r2SCAN+rVV10 gives Cs$_2$AgLuCl$_6$ (Fm$\bar{3}$m) a net magnetization of 0.00 μ_B/atom.

r2SCAN+rVV10 predicts that PbSn$_3$Te$_4$ (Pm$\bar{3}$m) has a net magnetization of 0.00 μ_B/atom.

r2SCAN+U+rVV10 predicts that Na$_3$Fe$_4$O$_8$ (P$\bar{1}$) (remark: the magnetic order is undecided) has a net magnetization of 0.60 μ_B/atom.

r2SCAN+U gives Mo$_7$Si$_{15}$O$_{41}$(BO$_3$)(PO$_4$) (P1) (remark: the magnetic order is undecided) a net magnetization of 0.14 μ_B/atom.